First-principles data

We ran PBE+D3(BJ) on rock-salt NaCl (Fm-3m, #225) and found that its theoretical E$_{gap}$ is 5.10 eV. Experimentally, it has a band gap of 8.5 eV (rock-salt, approximate).
We ran GGA-PBEsol on NbWAl$_6$ (Cmmm, #65) and found that its theoretical E$_{gap}$ is 0.00 eV.